1. CrW2Se2S4 [R3m]: HSE06 calculated band gap 0.07 eV